First-principles data

Calculations on Si: silicon with 1 F and 2 Si added, structure 17980e with PBEsol yield an E$_{rel}$ (start = 0) of 0.56 eV.